First-principles data

formula & system & functional & remark & result \\
\hline
clean Si(001)-2×1 with a lateral cell of four dimers & reaction Ge2H6(g) → GeH3* + GeH3* (dissociative adsorption; the two halves go to facing atoms of two dimer rows) at whichever two nearby dimer atoms give the lowest path (bare Si and bare Si), 1.18 nm² cell & transition-state theory on rev-vdW-DF2//r2SCAN+rVV10 & r2SCAN+rVV10 missed its lab check on barriers; a spin crossing wasn't calculated; a state with two lone dangling bonds may have a lower, spin-polarized form & log10 of the gas-surface reaction rate in s⁻¹ per free site at a reactant gas pressure of 1 Torr and 400 °C 1.8; log10 of the gas-surface reaction rate in s⁻¹ per free site at a reactant gas pressure of 1 Torr and 600 °C 1.8; log10 of the gas-surface reaction rate in s⁻¹ per free site at a reactant gas pressure of 1 Torr and 800 °C 1.9; log10 of the gas-surface reaction rate in s⁻¹ per free site at a reactant gas pressure of 1 Torr and 1000 °C 2.0; log10 of the rate constant in s⁻¹ from the adsorbed state at 400 °C 8.3; log10 of the rate constant in s⁻¹ from the adsorbed state at 600 °C 9.3 \\
α-cristobalite SiO2(101) with 4.9 F per nm² & etch step (*O)2SiF2 + H(g) → (*O)SiHF2 + *O• (H• breaking the Si-O back bond, from the Si side; once the site has reacted with 1 HF), 1.63 nm² cell & transition-state theory on r2SCAN+rVV10 & this method missed its lab check on barriers; semilocal DFT tends to lower or remove radicals' barriers & log10 of the rate of passing over the activation barrier in s⁻¹ per available site, gas reactant at 1 Torr, 25 °C -33.8; log10 of the rate of passing over the activation barrier in s⁻¹ per available site, gas reactant at 1 Torr, 250 °C -17.1; log10 of the rate of passing over the activation barrier in s⁻¹ per available site, gas reactant at 1 Torr, 600 °C -8.3 \\
otherwise H-covered Si(110) & reaction SiH3CH3(g) → SiH2CH3* + H* (dissociative adsorption; SiH2CH3 goes to the Ge atom and H to the Si atom) at two bonded surface atoms (bare Si and bare Ge), 1.25 nm² cell & transition-state theory on RPBE//r2SCAN+rVV10 & r2SCAN+rVV10 missed its lab check on barriers & log10 of the gas-surface reaction rate in s⁻¹ per free site at a reactant gas pressure of 1 Torr and 400 °C -3.7; log10 of the gas-surface reaction rate in s⁻¹ per free site at a reactant gas pressure of 1 Torr and 600 °C -2.5; log10 of the gas-surface reaction rate in s⁻¹ per free site at a reactant gas pressure of 1 Torr and 800 °C -1.6; log10 of the gas-surface reaction rate in s⁻¹ per free site at a reactant gas pressure of 1 Torr and 1000 °C -1.0 \\